Simulation summary

- BaCl2 (P-62m), -1% uniaxial strain along [11-20]: DFT-LDA calculated smallest direct gap 4.259 eV
- ordered PbSe₀.₂Te₀.₈ (R3̄m, #166), -4.5% uniaxial strain along [11-20], other dimensions held: LAK calculated smallest direct gap 0.811 eV